r²SCAN run on platinum oxide PtO (P42/mmc, tetragonal) finished: shear modulus = 45 GPa, Young's modulus = 126 GPa
r²SCAN run on LaY(BF4)6 (R-3) finished: shear modulus = 10 GPa, Young's modulus = 24 GPa
r²SCAN run on Li-Al compound LiAl7 (Fm-3m, cubic) finished: shear modulus = 47 GPa, Young's modulus = 119 GPa
r²SCAN run on Co-Cu compound CoCu (P-3m1, trigonal) finished: shear modulus = 75 GPa, Young's modulus = 199 GPa
r²SCAN run on Ba2MoO5 (P4mm) finished: shear modulus = 23 GPa, Young's modulus = 60 GPa
r²SCAN run on Mg-Ni compound MgNi (Pm-3m, cubic) finished: shear modulus = 52 GPa, Young's modulus = 132 GPa
r²SCAN+rVV10 run on KSbTe2 (R-3m, rhombohedral) finished: shear modulus = 18 GPa, Young's modulus = 46 GPa
r²SCAN+rVV10 run on Hf4GeN3 (P63/mmc, hexagonal) finished: shear modulus = 120 GPa, Young's modulus = 306 GPa
r²SCAN+rVV10 run on Rb2CdGeS4 (Pca21, orthorhombic) finished: shear modulus = 13 GPa, Young's modulus = 33 GPa
r²SCAN+rVV10 run on wurtzite-derived Zn2PN3 finished: shear modulus = 104 GPa, Young's modulus = 266 GPa
r²SCAN+U run on manganese iron oxide Mn2FeO3 (C2/m, monoclinic) finished: shear modulus = 66 GPa, Young's modulus = 174 GPa
r²SCAN+rVV10 run on rubidium silver gallium sulfide Rb3Ag2GaS4 (P21/c, monoclinic) finished: shear modulus = 9 GPa, Young's modulus = 23 GPa
r²SCAN+U run on VWO4 (C2/m) finished: shear modulus = 58 GPa, Young's modulus = 156 GPa
r²SCAN+rVV10 run on KNaCuAsS4 (I-4) finished: shear modulus = 17 GPa, Young's modulus = 44 GPa
r²SCAN+U run on lithium molybdenum oxide Li4MoO5 (I4, tetragonal) finished: shear modulus = 57 GPa, Young's modulus = 136 GPa
GGA-PBEsol run on Zr-Sn compound Zr2Sn (P63/mmc, hexagonal) finished: shear modulus = 59 GPa, Young's modulus = 151 GPa
r²SCAN+D4 run on Nb3TeI7 (P63mc, hexagonal) finished: shear modulus = 16 GPa, Young's modulus = 39 GPa
r²SCAN+rVV10 run on Be2CoTe3 (Imm2) finished: shear modulus = 33 GPa, Young's modulus = 84 GPa
r²SCAN run on potassium barium bismuth oxide KBa4Bi3O (I4/mcm, tetragonal) finished: shear modulus = 17 GPa, Young's modulus = 42 GPa
r²SCAN+U run on Ag2Ni3Mn3FePt(AsO4)2(PO4)4 (P1) finished: shear modulus = 48 GPa, Young's modulus = 128 GPa
r²SCAN+D4 run on tsumoite (BiTe) finished: shear modulus = 18 GPa, Young's modulus = 44 GPa
r²SCAN run on Ti-Mo-Tc compound Ti2Mo9Tc (P-3m1, trigonal) finished: shear modulus = 109 GPa, Young's modulus = 285 GPa
r²SCAN+rVV10 run on BSCl (P63mc, hexagonal) finished: shear modulus = 28 GPa, Young's modulus = 69 GPa
r²SCAN run on RbBa4Zr4N8F (P4/nmm) finished: shear modulus = 34 GPa, Young's modulus = 90 GPa
r²SCAN run on Be2Ge3O8 (C2/m, monoclinic) finished: shear modulus = 132 GPa, Young's modulus = 329 GPa
GGA-PBEsol run on titanium gallium carbide Ti2GaC (R-3m, rhombohedral) finished: shear modulus = 104 GPa, Young's modulus = 252 GPa
r²SCAN+rVV10 run on MgCd2PI3 (Pm, monoclinic) finished: shear modulus = 9 GPa, Young's modulus = 23 GPa
r²SCAN run on Cr-Pd compound CrPd (Cmcm, orthorhombic) finished: shear modulus = 52 GPa, Young's modulus = 138 GPa
r²SCAN+U run on V2SiO4 (Fd-3m) finished: shear modulus = 109 GPa, Young's modulus = 277 GPa
r²SCAN run on thallium uranium oxide Tl6UO12 (R-3, rhombohedral) finished: shear modulus = 35 GPa, Young's modulus = 96 GPa
r²SCAN+U run on iron oxide Fe5O8 (Cc, monoclinic) finished: shear modulus = 61 GPa, Young's modulus = 164 GPa
r²SCAN run on MgTaVCoIr2Sb3 (Cm, monoclinic) finished: shear modulus = 71 GPa, Young's modulus = 185 GPa